crystal, symmetry, system, method, remark, result
Ge adatom on a freestanding 2H-MoSe2 monolayer, -, -, rev-vdW-DF2, such values missed their lab check, transition level above valence band (0/-1) 1.73 eV; transition level below conduction band (0/-1) -0.23 eV; transition level relative to the vacuum level (0/-1) -3.81 eV
SnF4(001) surface, -, "reaction Sn* + 4 F* + 4 SiBr4(g) → Sn vacancy + SnBr4(g) + 4 SiFBr3(g) at a top Sn atom (originally bonded to 6 F), 1.65 nm² slab cell", ωB97M-V//r2SCAN+rVV10, r2SCAN+rVV10 missed its lab check on which materials etch, overall reaction energy per atom removed -0.09 eV
"In-Ga-Zn oxide (amorphous, 1:3:6 metal atomic ratio)", -, "O atom (bonded to 1 Ga and 3 Zn; 3.81 Å from the defect) at an O vacancy with one H 3.6 Å away (charge -1; as H on metal; the missing O was bonded to 4 Zn; the metals nearest to the vacant site are Zn at 1.6 Å, In at 1.6 Å, Zn at 1.9 Å, Zn at 3.3 Å and Zn at 3.5 Å)", r²SCAN, "not checked against measurements; a learned potential made the glass; metals trap two of the electrons, and in HSE06 such forms are almost never as stable as charge +1; without the cell's charged background, about 0.2 eV higher per unit of positive charge; with the core hole its sign may differ", initial-state O 1s binding-energy shift (relative to its element's mean in the defect-free film) 0.39 eV; initial-state O 1s binding-energy shift (relative to the same atom without the defect) 0.00 eV
2H-molybdenum disulfide, P63/mmc, "Cl_S-P_S, 2H polytype, at the measured lattice, charge 0, atom: Cl with 3 Mo at 2.46 Å, part of the defect", r2SCAN ΔSCF, "such values missed their lab check, which had only other elements", core-level Cl 2p binding-energy shift (relative to Cl on S's site at charge +1) -0.41 eV; initial-state part of the Cl 2p shift (relative to Cl on S's site at charge +1) -0.43 eV; final-state (screening) part of the Cl 2p shift (relative to Cl on S's site at charge +1) 0.02 eV
"InMe3 adsorbed on Ge(100)-(2×1), with one SH and one H on each dimer, and every SH on the same side of the row", -, "coverage 0.78 per nm², reacted: split into InC2H7S (with SH from the surface, on S) and CH3 (on Ge), 1 In-C bond opened", ωB97M-V//r2SCAN+rVV10, not checked against measurements; other products may be lower, reactive adsorption energy from the gas (negative if exothermic) -1.35 eV
gaseous Mg(OiPr)2, -, name: diisopropoxomagnesium, ωB97X-D3(BJ), -, Hirshfeld charge on the Mg atom 0.78 e; Hirshfeld charge on each isopropoxo ligand -0.39 e
clean Au(111), -, "ordered monolayer of the phosphonic acid C6H6F9O3P (R-PO(OH)2 → RPO3H* + ½ H2, R = 1H,1H,2H,2H-perfluorohexyl), 2.75 molecules/nm², 1 per cell", optB88-vdW on rev-vdW-DF2 geometries, not checked against measurements; without the herringbone reconstruction, "reaction energy per molecule (from the uncoated surface and the gas, negative if favourable) -1.12 eV"
"the aqueous conversion of [Hf(C2H4NO2)(OH)(H2O)4]²⁺ (pentagonal bipyramidal, singlet, ligand bound by 1 O on N and 1 carbonyl O, protonated at amide N) to [Hf(C2H4NO2)(OH)(H2O)5]²⁺ (dodecahedral, singlet, ligand bound by 1 O on N and 1 carbonyl O, protonated at amide N)", -, "balanced by liquid water; ligand, in any protonation state: acetohydroxamate", r2SCAN-D4/SMD//B3LYP-D4 with no outer waters, not checked against measurements, standard Gibbs energy change at 25 °C 14.3 kJ/mol
[Te(HO2)2(OH)2(H2O)](aq), -, "distorted square pyramidal, singlet, ligand bound by 2 O, protonated at O ×2; ligand, in any protonation state: peroxide", ωB97M-V/SMD//B3LYP-D4 with no outer waters, -, HOMO energy -9.467 eV; LUMO energy (may be a diffuse state) 0.415 eV; continuum solvation energy -130.8 kJ/mol; dipole moment 6.91 D
reaction [Pd(NO3)(H2O)3]⁺ + NO3⁻ ⇌ [Pd(NO3)2(H2O)2] + H2O in water, -, "ligand, in any protonation state: nitrate", ωB97M-V/SMD//B3LYP-D4 with no outer waters, this method missed its lab check; the method's mean absolute error on like measurements is 9.3 log units, log10 of the binding constant at 25 °C 1.8; standard Gibbs energy of reaction at 25 °C -10.5 kJ/mol
rearranged form of amorphous Al2O3 with F, -, "recoil ejection of AlF from the surface, kick along the outward normal to the group AlF as a whole, which has 3 Al-O bonds to the surface and whose Al lies 1.40 Å below the highest atom, 1.11 nm² cell at 0 K", r2SCAN+rVV10 on r2SCAN geometries, not checked against measurements; a learned potential made the glass, frozen-atom removal energy (to take neutral AlF far away with every atom frozen) 10.99 eV
layered hexagonal (held flat) ZnO with Be on 25% of the cation sites, -, "clamped to the wurtzite phase's (0001) plane at +3% biaxial strain, one quasi-random Zn36Be12O48 cell", HSE06 on r2SCAN+rVV10 geometries, not checked against measurements, highest filled level relative to the wurtzite film's (aligned at the anions) 0.10 eV; lowest empty level relative to the wurtzite film's (aligned at the anions) 0.18 eV
gallium nitride (GaN), -, "Zn_Ga-Vac_Ga, spin magnetic moments of 2 and 3 μB in charge states 0 and -1, respectively, metastable in charge state 0", DD-r2SCAN, the same atoms are lower as another defect; may be a broken-symmetry spin state; the spin is unsure; such values missed their lab check, "relaxation energy (charge 0, from the geometry of charge -1) 0.60 eV; Huang Rhys factor (charge 0, from the geometry of charge -1) 15; effective phonon energy (charge 0, along the 0/-1 configuration coordinate) 34 meV; relaxation energy (charge -1, from the geometry of charge 0) 0.47 eV; Huang Rhys factor (charge -1, from the geometry of charge 0) 12; effective phonon energy (charge -1, along the 0/-1 configuration coordinate) 32 meV"
anatase cell of 16 TiO2 units with 1 Y and 1 Sb occupying Ti positions, -, "lowest in energy of the arrangements tried, cell shape and volume relaxed, space group C2", r2SCAN+rVV10, not checked against measurements, largest displacement of O from its ideal site 0.25 Å
regular Ge-Ge bond near the Ge(001)/GeO2 interface (nitrided GeO2), -, "1.1 Å into the Ge from interface 2, total charge 0, reaction: among the atoms of Ge-Ge + NH3, a step that breaks Ge-N, Ge-Ge and N-H and forms Ge-H, Ge-H, Ge-O and Ge-N", r2SCAN+rVV10, one path at one site in one model; an end point may not be fully relaxed; the path dips below its start; not checked against measurements, energy of the initial state relative to the neutral site alone and NH3 in the gas 0.25 eV
Ni(acac)2 adsorbed on Al/Ni-terminated NiAl(110) precovered with 1.8 CH3CH(CH2)CH3 per nm², -, "1.64 nm² cell, acac: acetylacetonate", optB88-vdW//rev-vdW-DF2, the same calculation in rev-vdW-DF2 missed its lab check on clean surfaces, adsorption energy (negative if bound) -2.39 eV; change in adsorption energy from the clean surface (positive if weaker) -0.36 eV
aqueous [Sn(NO3)(OH)(H2O)], -, "roughly pyramidal, with the ion at the apex, singlet, ligand bound by 2 O; ligand, in any protonation state: nitrate", ωB97M-V/SMD//B3LYP-D4 with 12 explicit outer waters, a species may have a lower form, total intrinsic atomic orbital charge on the outer waters 0.05 e
"ZrSSe/PtSe2 heterobilayer (ZrSSe on top, ordered Se-Zr-S from the bottom) under interlayer sliding from AbC AcB to AbC BaC stacking", -, "atomic planes listed from the bottom, A/B/C for anions, layers strained to share one in-plane unit cell", LDA, not checked against measurements, lattice constant 3.668 Å
beta-gallium oxide, C2/m, "substitutional vanadium impurity at the Ga site, charge +1, spin 1/2, on the Ga site with 6 O at a mean 2.00 Å, about Cs symmetry, nucleus: Ga with 4 O at 1.83 to 1.88 Å, 3.47 Å from the atom with the most spin, mean of 2 alike", PBEsol on HSE06 geometries, the isotropic part lacks core polarization, isotropic ⁶⁹Ga hyperfine coupling a 7.73 MHz; axial ⁶⁹Ga hyperfine coupling b (A∥ = a + 2b) 0.65 MHz
"second transition state in the aqueous oxidation of the Si-Si bond of Si(OH)-Si at a corner of a ten-atom cage cut from silicon and capped with H, as on a (111) face (a cluster model of silicon) by H2SO5", -, "3 further explicit waters, etchant at 1 mol/L, its parts already together, multistep oxidation; at this point: Si-O forms, Si-Si breaks, O-O breaks and 2 H transfers", B3LYP-D4/C-PCM, -, Si-Si distance (bond to the leaving group) 2.419 Å; magnitude of the imaginary frequency 417 cm-1
[VF(OH)2(H2O)3](aq), -, "octahedral coordination, spin triplet", ωB97M-V/SMD//B3LYP-D4 with no outer waters, -, Wiberg bond order from V to F 0.46; lowest Wiberg bond order from V to hydroxide 0.65; highest Wiberg bond order from V to hydroxide 0.73; lowest Wiberg bond order from V to water 0.20; highest Wiberg bond order from V to water 0.27
"initially bare Rh(100), after adsorbing 10.5 H per nm²", -, 1.15 nm² cell, r2SCAN+rVV10, from a provisional projection; its electronic state is in doubt; r2SCAN+rVV10's magnetism here may be an artefact, mean ICOHP of the intact back bonds to Rh before the modification (surface Rh bonded to 2 H of the added atoms) -1.33 eV; mean ICOHP of the intact back bonds to Rh after the modification (surface Rh bonded to 2 H of the added atoms) -1.18 eV
monolayer NbOCl2 in the NbOI2 structure, -, "εxx = εyy = -2%, geometry optimized from a polar structure", r²SCAN, not checked against measurements, lattice constant along the metal-oxygen chain axis 3.803 Å; lattice constant along the halogen-bridged axis 6.578 Å; thickness between its outer atomic planes 3.93 Å; metal dimerization (long minus short metal-metal distance across the halogen bridges) 0.781 Å; in-plane 2D polarization 62 pC/m; effective charge of a metal atom over its polar displacement 10.4 e
bare rutile GeO2(110), -, "ordered monolayer of the amine C4H11N (R-NH2 → RNH2*, R = butyl), 4.2 molecules/nm², 3 per cell", rev-vdW-DF2, not checked against measurements; sensitive to the slab's thickness; not every molecule is bonded to the surface, "reaction energy per molecule (from the uncoated surface and the gas, negative if favourable) -1.67 eV; reaction energy per area (from the uncoated surface and the gas, negative if favourable) -7.0 eV/nm²"
tetragonal (P42/nmc) HfO2 with Sr on 6.25% of the cation sites and Ta on 12.5% of the cation sites, -, "stress-free, one quasi-random Hf26Ta4Sr2O64 cell", r2SCAN+rVV10, "the tetragonal cell is distorted, and is tetragonal only on average", mean Bader charge of Ta 3.03 e; mean Bader charge of Hf 2.74 e; mean Bader charge of Sr 1.59 e; mean Bader charge of O -1.35 e
Al3Ni2, P-3m1, -, r²SCAN, -, mean Bader charge of Ni -2.75 e; mean Bader charge of Al 1.83 e
HF2⁻/NH4⁺ etching of the Si-H bond of SiH3-H in water, -, "3 more waters included explicitly, 1 mol dm⁻³ etchant with its components already associated, proceeds associatively", ωB97M-V/SMD//B3LYP-D4, this method missed its lab check, "Gibbs energy barrier at 25 °C (largest rise from the reactants or any minimum reached first) 71.8 kJ/mol; log10 of the Eyring rate per bond in s⁻¹ (25 °C, 1 mol/L of preassociated etchant) 0.2"
4H-silicon carbide, -, "substitutional S impurity at the C site next to a substitutional vanadium impurity at the Si site, 4H polytype, charge 0, spin 3/2, on the quasi-cubic site of C and the quasi-cubic site of Si, about Cs symmetry, nucleus: C with 3 Si at 1.81 to 1.83 Å and 1 V at 2.04 Å, 2.04 Å from the atom with the most spin, mean of 2 alike", HSE, -, principal ¹³C hyperfine value (smallest in size) -8.58 MHz; principal ¹³C hyperfine value (middle in size) -8.81 MHz; principal ¹³C hyperfine value (largest in size) -11.0 MHz; core-polarization part of the isotropic ¹³C hyperfine coupling 0.24 MHz
excess nitrogen atom in a-Ta75Si25, -, "average over simulation cells, zero-point energy not included", r²SCAN, "not checked against measurements; the glass itself settled at a site, which makes this unsure; a most stable site has a host atom moved to another place, and a lower one may have been missed; for H in metallic glasses such barriers are mostly above the measured ones; a learned potential made the glass", activation energy of diffusion 2.56 eV
Co solute atom in the Σ9 (114)/[1-10] symmetric tilt GB of face-centred cubic Ir, -, one solute per 1.25 nm² of boundary area, RPBE, the same calculation in r2SCAN missed its lab check, segregation energy from a substitutional site in bulk Ir (negative if bound) (most stable site) -0.26 eV
gaseous PtCp2⁺, -, "doublet, cation of: bis(cyclopentadienyl)platinum", ωB97X-D3(BJ), -, Hirshfeld charge on the Pt atom 0.49 e; Hirshfeld charge on each cyclopentadienyl ligand 0.25 e; Hirshfeld spin population on the Pt atom 0.44; Hirshfeld spin population on each cyclopentadienyl ligand 0.28
bilayer of MoSiGeN4 (N-Si-N-Mo-N-Ge-N from the bottom) on MoSi2N4 with its upper layer shifted 5/12 of the cell's long diagonal from AbBcBbA AbBcBbA stacking, -, "sites lettered from the bottom, anions in capitals, strained to a common lattice, AbBcBbA BcCaCcB is at 1/3", r2SCAN+rVV10, not checked against measurements, energy relative to AbBcBbA BcCaCcB stacking 7.36 meV per unit cell; interlayer spacing between the facing atomic planes 3.038 Å; electrostatic potential step (vacuum above minus below) -486.6 mV